DFT results

| compound | case | functional | remark | result |
|---|---|---|---|---|
| shorted FeCAP made of (001)-oriented Pca21 Hf0.5Zr0.5O2 and Mo(110) electrodes | 8 cation planes thick, ordered alloy, bcc Mo strained to fit the film, abrupt single-domain model, polarization counted from cubic fluorite, with V in place of all the outermost cations and 1/2 O added for each outermost cation at its top interface, at the top electrode | PBEsol on r2SCAN+rVV10 geometries | the same calculation in r2SCAN+rVV10 missed its lab check; sensitive to spin; includes any change in the interface's bonding | n-type SBH difference between polarization states (away from minus toward the electrode) -0.09 eV |
| short-circuited metal-insulator-metal stack (metal: Nb(111), insulator: wurtzite AlN(0001)) | 8 cation layers thick, bcc Nb strained to match the film, abrupt interfaces, single domain | TASK on r2SCAN+rVV10 geometries | the same calculation in r2SCAN+rVV10 missed its lab check; an electrode reconstructed; includes any change in the interface's bonding | n-type SBH difference between polarization states (away from minus toward the electrode) -0.28 eV |
| polar Pca2_1 Hf0.5Zr0.5O2(001) slab between the Ta faces of two TaN(111) electrodes shorted together | 8 cation planes thick, ordered alloy, rock-salt TaN strained to fit the film, abrupt single-domain model, polarization counted from cubic fluorite, with 1 O added for each outermost cation at its top interface, at the top electrode | PBEsol on r2SCAN+rVV10 geometries | the same calculation in r2SCAN+rVV10 missed its lab check; an electrode reconstructed; includes any change in the interface's bonding | n-type SBH difference between polarization states (away from minus toward the electrode) 0.08 eV |
| short-circuited metal-insulator-metal stack (metal: Ta(111), insulator: wurtzite Al0.86Sc0.14N(0001)) | 8-cation-plane alloy film, zigzag-chain minority-cation order, Ta (bcc) strained to match, abrupt contacts, single-domain state | LDA on r2SCAN+rVV10 geometries | the same calculation in r2SCAN+rVV10 missed its lab check; an electrode reconstructed; includes any change in the interface's bonding | n-type SBH difference between polarization states (away from minus toward the electrode) 0.12 eV |
| shorted capacitor of wurtzite Al0.67Sc0.33N (0001) on Pt(111) and under Au(111) | 8 cation planes thick, ordered alloy with zigzag chains of the rarer cation, fcc Pt and fcc Au strained to fit the film, abrupt single-domain model, at the bottom electrode | r2SCAN+rVV10 | this method missed its lab check; includes any change in the interface's bonding | n-type SBH difference between polarization states (away from minus toward the electrode) -0.35 eV; λ_eff -0.015 Å |
| RuAl/Hf0.5Zr0.5O2/RuAl capacitor (polar Pca2_1 (001) film, (110) electrodes, short-circuited) | idealized single-domain stack with sharp interfaces, ordered alloy film of 10 cation planes, its in-plane lattice imposed on RuAl (CsCl prototype), polarization taken as the change from cubic fluorite | r2SCAN+rVV10 | this method missed its lab check; includes any change in the interface's bonding | n-type SBH difference between polarization states (away from minus toward the electrode) -0.04 eV; λ_eff -0.003 Å |
| a shorted capacitor of wurtzite Al0.67Sc0.33N (0001) between Mo(110) electrodes | 8 cation planes thick, ordered alloy with zigzag chains of the rarer cation, at +2% biaxial strain, bcc Mo strained to fit the film, abrupt single-domain model | r2SCAN+rVV10 | this method missed its lab check; the electrode is strained by up to 5.7%; includes any change in the interface's bonding | n-type SBH difference between polarization states (away from minus toward the electrode) -0.25 eV; λ_eff -0.011 Å |
| shorted capacitor of polar (Pca21) Hf0.5Zr0.5O2 (001) on Ti-ended TiN(111) and under Pd(111) | 8 cation planes thick, ordered alloy, rock-salt TiN and fcc Pd strained to fit the film, abrupt single-domain model, polarization counted from cubic fluorite, at the top electrode | RPBE on r2SCAN+rVV10 geometries | the same calculation in r2SCAN+rVV10 missed its lab check; the top electrode is strained by up to 5.4%; includes any change in the interface's bonding | n-type SBH difference between polarization states (away from minus toward the electrode) -1.22 eV |
| metal-ferroelectric-metal stack of (001)-oriented P4mm PbTiO3 and Al(001) electrodes at zero bias | 16 cation planes thick, ending in TiO2 below and PbO above, fcc Al strained to fit the film, abrupt single-domain model, at the bottom electrode | PBEsol with a finer k-mesh on r2SCAN+rVV10 geometries | the same calculation in r2SCAN+rVV10 missed its lab check; carriers spilled into the film in r2SCAN+rVV10, so barriers and fields reflect a pinned band edge, not the interface; an electrode reconstructed; sensitive to the k-mesh; includes any change in the interface's bonding | n-type SBH difference between polarization states (away from minus toward the electrode) 0.49 eV |
| shorted FeCAP made of (001)-oriented Pca21 Hf0.5Zr0.5O2 and W(110) electrodes | 8 cation planes thick, ordered alloy, bcc W strained to fit the film, abrupt single-domain model, polarization counted from cubic fluorite, with Pt in place of the metal of the electrode's first plane at its top interface, at the top electrode | PBEsol on r2SCAN+rVV10 geometries | the same calculation in r2SCAN+rVV10 missed its lab check; an electrode reconstructed; includes any change in the interface's bonding | n-type SBH difference between polarization states (away from minus toward the electrode) -0.82 eV |
| a shorted capacitor of wurtzite Zn0.67Mg0.33O (0001) between Al-ended RhAl(001) electrodes | 8 cation planes thick, ordered alloy with zigzag chains of the rarer cation, CsCl-type RhAl strained to fit the film, single domain | PBEsol on r2SCAN+rVV10 geometries | the same calculation in r2SCAN+rVV10 missed its lab check; the electrode is strained by up to 5.8%; an interface reacted; a band edge is near the Fermi level in r2SCAN+rVV10, so carriers may spill into the film; includes any change in the interface's bonding | n-type SBH difference between polarization states (away from minus toward the electrode) -0.52 eV |
| shorted FeCAP made of (001)-oriented Pca21 Hf0.5Zr0.5O2 and Ir(111) electrodes | film thickness 8 cation planes, chemically ordered alloy, face-centered cubic iridium strained in-plane to match the film, atomically sharp interfaces, single-domain state, P measured from cubic fluorite | LDA on r2SCAN+rVV10 geometries | the same calculation in r2SCAN+rVV10 missed its lab check; the electrode is strained by up to 6.7%; includes any change in the interface's bonding | n-type SBH difference between polarization states (away from minus toward the electrode) -0.43 eV |